Calculated properties

Within r²SCAN+rVV10+SOC, the (001) surface of orthorhombic yttrium tungsten nitride (YWN₃) [Cmcm, No. 63] (9.0 Å film) (remark: doubtful: it includes the strain energy of another functional's geometry) is found to have a surface energy σ of 1.52 J m-2.
Gallium at the nitrogen position (GaN) in cubic SiN₂ [Pa3̄, No. 205] (1 in 32) was studied in r²SCAN (remark: doubtful), where its largest local spin magnetic moment μ_spin equals 0.156 μB.
Within SevenNet-0+D3(BJ) (machine-learned potential), bismuth at the sulfur position (BiS) (site 2 of 6) in monoclinic Mg₃Cd₄S₆Se [Cm, No. 8] (1 in 12) is found to have a ΔE_sub of 3.20 eV.
a (101)-oriented tetragonal Ba₂TeH₂ surface [I4/mmm, No. 139] (12.4 Å film) was studied in vdW-DF3-opt2 (remark: doubtful: it includes the strain energy of another functional's geometry), where its surface energy σ equals 0.63 J m-2.